Crystal & Symmetry & System & Method & Result \\
\hline
tetragonal Ca$_3$Ga$_2$O$_6$ & I4/mmm & +2% [100] uniaxial strain, lateral dimensions fixed & DFT (r2SCAN) & mean distance to the nearest neighbour 2.015 Å; shortest distance from O to its first shell of neighbours 1.858 Å; longest distance from O to its first shell of neighbours 1.958 Å \\
HgPbZn2S3Se & Cm & on the lattice of CdHgZn2S3Se & DFT (r2SCAN) & hole mass (harmonic mean over directions) 0.903 m_e \\
orthorhombic Sr$_2$TaNO$_3$ & Immm & biaxially strained by +3% in the (001) plane & DFT (r2SCAN) & volume 15.4 Å³ per atom \\
Co3Ni3Ge2Si4 & Pm & at 16 GPa & MS2 & computed band gap 0.00 eV \\